transition-state theory on optB88-vdW//r2SCAN+rVV10 (no better than guessing on published processes) run on pristine Ru(0001) compared to a-Al₂O₃ with a surface OH density of 7.2 per nm², initial uptake of bis(ethylcyclopentadienyl)ruthenium after the inhibitor butanal (100 Pa; a layer with a one-molecule gap in each cell wherever it stays), precursor supplied at 10 Pa (remark: r2SCAN+rVV10 missed its lab check on sticking probabilities; first steps on ideal surfaces, not a film's selectivity; one patch of a glass that a learned potential made; the slab has a lower form; this approach missed its lab check on selectivity; uptake on Al2O3 is rough; uptake on Ru(0001) may be too high) finished: log10(R_Ru(0001)/R_Al₂O₃) for uptake at 250 °C = 12.2, log10(R_Ru(0001)/R_Al₂O₃) for uptake at 350 °C = 10.9